Computed values

OH-terminated α-cristobalite SiO₂(101) with 4.9 single Si-OH groups per nm², band of the O-H stretch of OH bonded to Hf and Si (one mode per cell) at the reacting site after the step O-H* + Hf(OMe)4 → O-Hf(OMe)3* + MeOH, 1.6 nm² per periodic cell; r²SCAN+rVV10 (remark: the product may have lower forms); ⟨d⟩ of the stretching bonds 0.970 Å; longitudinal Cartesian force constant between the bonded atoms 45.9 eV/Å²
Si(100)-(2×1) surface made up of H–Si–Si–NH₂ dimers with all NH₂ groups on one side of the row, band of the Si-H stretch of SiH bonded to three Si (3 modes per cell) at the reacting site after the step N-H* + HfCl4 → N-HfCl3* + HCl, 1.2 nm² per periodic cell; rev-vdW-DF2 (remark: the product may have lower forms); ⟨d⟩ of the stretching bonds 1.503 Å